First-principles data

Li3AsO4 in Pmn21 by DFT (LDA) => hole effective mass m$_{h}$* harmonically averaged over directions 2.857 m_e
La$_{2}$ScAlO$_{6}$ in C2/m by DFT (LDA) => hole effective mass m$_{h}$* harmonically averaged over directions 1.389 m_e
SrZrO3 in Pm-3m, on the lattice of SrTiO3 by revPBE => hole effective mass m$_{h}$* harmonically averaged over directions 1.138 m_e
YSi$_{2}$NbO$_{8}$ in I-4 by DFT (PBE) => hole effective mass m$_{h}$* harmonically averaged over directions 1.588 m_e
Hf$_{3}$ZrO$_{8}$ in P-42m, +0.5% biaxial strain in the (001) plane by PW91 (remark: doubtful) => hole effective mass m$_{h}$* harmonically averaged over directions 1.628 m_e
Al$_{3}$As$_{2}$Sb in P3m1 by vdW-DF-cx => hole effective mass m$_{h}$* harmonically averaged over directions 0.225 m_e, Hill-averaged shear modulus G$_{H}$ 34.78 GPa, polycrystalline Young's modulus (Hill) 88.07 GPa, single-crystal elastic constant C11 115.8 GPa, single-crystal elastic constant C12 39.02 GPa
Cs$_{2}$Pb$_{2}$Cl$_{3}$Br$_{3}$ in Pmmm, +2.4% uniaxial strain along [010] by DFT (PBE) => hole effective mass m$_{h}$* harmonically averaged over directions 0.175 m_e
cristobalite-type boron phosphate, +0.5% uniaxial strain along [100] by DFT (PBE) (remark: doubtful) => hole effective mass m$_{h}$* harmonically averaged over directions 3.841 m_e